Simulation summary

- formation of H2SO4 and SiH3(OGeH3) from S(O)2(OH)(OOH) and SiH3(GeH3) in aqueous solution, undissociated solutes at 1 mol L⁻¹ in pure water, no explicit solvent molecules: r²SCAN-D4/SMD//B3LYP-D4 (remark: checked against only a few measurements) Gibbs energy of reaction at 25 °C -431.1 kJ/mol
- formation of SHBr and CdBr(OH)(H2O)2 from Br2 and Cd(OH)(SH)(H2O)2 in aqueous solution, undissociated solutes at 1 mol L⁻¹ in pure water, no explicit solvent molecules: r²SCAN-D4/SMD//B3LYP-D4 (remark: checked against only a few measurements) Gibbs energy of reaction at 25 °C -91.1 kJ/mol
- aqueous reaction CH3C(O)OOH + SiF3(Ge(SiH3)3) → CH3COOH + SiF3(OGe(SiH3)3), undissociated solutes at 1 mol L⁻¹ in pure water, no explicit solvent molecules: ωB97M-V/C-PCM//B3LYP-D4 (remark: checked against only a few measurements) Gibbs energy of reaction at 25 °C -443.4 kJ/mol
- formation of HCl and SiH2(OH)(OPH2) from HOCl and SiH2(OH)(PH2) in aqueous solution, undissociated solutes at 1 mol L⁻¹ in pure water, no explicit solvent molecules: r²SCAN-D4/SMD//B3LYP-D4 (remark: checked against only a few measurements) Gibbs energy of reaction at 25 °C -301.9 kJ/mol
- aqueous reaction Si(CH3)2(OSiH3)(C(CH3)3) + H2O → Si(OH)(CH3)2(C(CH3)3) + SiH3(OH), undissociated solutes at 1 mol L⁻¹ in pure water, no explicit solvent molecules: DLPNO-CCSD(T)/CBS//B3LYP-D4 plus ωB97M-V/SMD solvation (remark: checked against only a few measurements) Gibbs energy of reaction at 25 °C 9.4 kJ/mol
- aqueous reaction C2H8O2Si2 (SMILES C[Si]1(C)O[SiH2]O1) + HF → SiF(CH3)2(OSiH2OH), undissociated solutes at 1 mol L⁻¹ in pure water, no explicit solvent molecules: DLPNO-CCSD(T)/CBS//B3LYP-D4 plus ωB97M-V/SMD solvation (remark: checked against only a few measurements; the continuum hydrates HF too weakly) Gibbs energy of reaction at 25 °C -119.0 kJ/mol
- formation of Si(OH)3(CH2OH) and SiH3(OH) from H2O and Si(OH)2(CH2OH)(OSiH3) in aqueous solution, undissociated solutes at 1 mol L⁻¹ in pure water, no explicit solvent molecules: ωB97M-V/C-PCM//B3LYP-D4 (remark: checked against only a few measurements) Gibbs energy of reaction at 25 °C 6.9 kJ/mol
- H3PO4 + Sn(OH)(CH3)2(OSn(OH)2(CH3)) → Sn(OH)(CH3)2(OP(O)(OH)2) + Sn(OH)3(CH3) (aqueous phase), undissociated solutes at 1 mol L⁻¹ in pure water, no explicit solvent molecules: DLPNO-CCSD(T)/CBS//B3LYP-D4 plus ωB97M-V/SMD solvation (remark: checked against only a few measurements) Gibbs energy of reaction at 25 °C -40.5 kJ/mol